First-principles data

tetragonal Ta4HfSi3(101) surface (I4/mcm, No. 140), 6.8 Å thick film by PBEsol -> work function φ 4.03 eV
hexagonal InZrSc(10-10) surface (P63/mmc, No. 194), 17.3 Å thick film by r2SCAN -> work function φ 3.62 eV
rhombohedral LiK5Sb2(10-10) surface (R-3m, No. 166), 8.6 Å thick film by PBEsol -> work function φ 2.44 eV
rhombohedral AlZn3Sc4(11-20) surface (R-3m, No. 166), 4.7 Å thick film by HSE06 -> work function φ 3.64 eV
orthorhombic Al3La3Si(010) surface (Imm2, No. 44), 4.4 Å thick film by r2SCAN -> work function φ 3.11 eV
tetragonal TaTi4N4(100) surface (I4/m, No. 87), 13.3 Å thick film by PBEsol -> work function φ 3.04 eV
hexagonal BiAgCa(10-10) surface (P63mc, No. 186), 12.5 Å thick film by r2SCAN -> work function φ 4.17 eV
TaW2SnS8, neutral S vacancy (next to 2 Sn and 1 W) in a sheet, 36-atom cell by BLYP (remark: doubtful) -> work function φ 5.20 eV
tetragonal AuScBa(100) surface (P4/nmm, No. 129), 14.5 Å thick film by rev-vdW-DF2 -> work function φ 2.67 eV
In5Ag, (010)-oriented film, thickness ~13 Å, Ga replacing the outermost In atoms by MS0 -> work function φ 4.48 eV
Ba2In3Bi2 (C2/m), (100) surface, 11.5 Å film by r2SCAN -> work function φ 3.27 eV
zinc indium selenide, ultrathin sheet by r²SCAN+D3(BJ) (remark: doubtful) -> work function φ 6.54 eV
orthorhombic TiZr2HfN2(010) surface (Amm2, No. 38), 15.2 Å thick film by r2SCAN -> work function φ 3.31 eV
orthorhombic Mo3Nb2Ti(010) surface (Amm2, No. 38), 11.4 Å thick film by r2SCAN -> work function φ 4.58 eV
rhombohedral La3Ba(11-20) surface (R-3m, No. 166), 11.2 Å thick film by PBEsol -> work function φ 2.65 eV
Bi4Pt2Rh, (001)-oriented film, ≈12-Å-thick layer with the outermost Bi substituted by Sn, indices in the ordered crystal's lattice basis by PBEsol -> work function φ 4.38 eV
Nb2SC MAX phase(11-20) surface, 4.9 Å thick film by AM05 -> work function φ 3.83 eV
Fe4LuGe2, (100)-oriented film, thickness ≈ 10 Å by PBEsol -> work function φ 4.59 eV
tetragonal Ru5NbSi4(110) surface (P4/mmm, No. 123), 8.2 Å thick film by optB88-vdW -> work function φ 5.12 eV
CmAs, (001)-oriented film, ~12 Å thick, outermost Cm replaced by Sn by TM -> work function φ 4.99 eV
FeRhPd (P4/nmm), (110) surface, 3.8 Å film by r2SCAN -> work function φ 4.70 eV
Ag2BaGe2, (100)-oriented film, thickness ~9 Å, Cd replacing the outermost Ag atoms by HSE06 -> work function φ 3.59 eV
HfPdAgAl (F-43m), (110) surface, 13.6 Å film by MS-PBEl -> work function φ 4.16 eV
trigonal Al4Cu2Ni3Pt(11-20) surface (P3m1, No. 156), 8.0 Å thick film by PBEsol -> work function φ 4.71 eV
tetragonal ScY3Mg2(101) surface (P4/mmm, No. 123), 10.4 Å thick film by HSE06 -> work function φ 3.34 eV
monoclinic TiZrSiGe(010) surface (Pm, No. 6), 16.6 Å thick film by vdW-DF3-opt2 -> work function φ 3.98 eV
tetragonal Fe4NbHf5(110) surface (P4/mmm, No. 123), 4.4 Å thick film by r2SCAN -> work function φ 4.02 eV
tetragonal Zn8Ir(100) surface (I4/mmm, No. 139), 8.1 Å thick film by r2SCAN -> work function φ 3.95 eV
tetragonal AgBa5(110) surface (P4/mmm, No. 123), 5.9 Å thick film by r2SCAN -> work function φ 2.25 eV
Zr2Mg, (10-11)-oriented film, thickness ~14 Å, Cd replacing the outermost Mg atoms by HSE06 -> work function φ 3.97 eV
tetragonal Fe8Si(100) surface (I4/mmm, No. 139), 10.9 Å thick film by PBEsol (remark: doubtful) -> work function φ 4.21 eV
IrFe4, (110)-oriented film, parent-cubic {310} orientation, with a thickness of about 9 Å by r2SCAN -> work function φ 3.91 eV